First-principles data

Within optB88-vdW//rev-vdW-DF2, the reaction MoCp2Cl2* → Mo(cyclo[CCHCHCHCH])CpCl2* + H* on Mo(110) (remark: the same calculation in rev-vdW-DF2 missed its lab check; it probably has a faster way to split; no saddle, as the path falls straight to the products; further bonds break past the saddle) is found to have a barrier along the proposed path, relative to the adsorbed reactant of 0.01 eV and an Ea,app along the proposed path (gas-phase reactant as reference) of -3.08 eV.
the reaction Mo(CO)3* → Mo(CO)2* + CO* on Si-terminated hexagonal MoSi2(10-11) was studied in RPBE//rev-vdW-DF2 (remark: no saddle, and the path may rise further; the top lies below the separated reactants or products), where its barrier along the proposed path, relative to the adsorbed reactant equals 0.46 eV.
Within rev-vdW-DF2, Ru(acac)2(ad) → Ru(acac)(ad) + acac(ad) on the (10-11) face of ruthenium (acac: acetylacetonate) (remark: this method missed its lab check; no saddle, and the path may rise further) is found to have a barrier along the proposed path, relative to the adsorbed reactant of 1.15 eV.
the surface reaction Ir(cyclo[CCHCHCHCH])(cod)(ads) → Ir(cod)(ads) + cyclo[CCHCHCHCH](ads) on Ir(211) (cod: 1,5-cyclooctadiene) was studied in optB88-vdW//rev-vdW-DF2 (remark: the same calculation in rev-vdW-DF2 missed its lab check; no saddle, and the path may rise further), where its barrier along the proposed path, relative to the adsorbed reactant equals 0.60 eV.
Within optB88-vdW//rev-vdW-DF2, Al(C2H5)3(ads) → Al(C2H5)2(ads) + C2H5(ads) on NiAl(110) (Al/Ni termination, Al precoverage 12.8 nm⁻²) (surface cell area 0.94 nm²) (remark: the same calculation in rev-vdW-DF2 missed its lab check on clean surfaces' barriers; an adsorbed state may be short-lived; no saddle, as the path falls straight to the products; the top lies below the separated reactants or products) is found to have a barrier along the proposed path, relative to the adsorbed reactant of -0.01 eV.
Within optB88-vdW//rev-vdW-DF2, the elementary step Al(CH3)2* + * → Al(CH3)* + CH3* on Rh(111) (remark: the same calculation in rev-vdW-DF2 missed its lab check; no saddle was found on the path) is found to have a barrier along the proposed path, relative to the adsorbed reactant of 0.01 eV.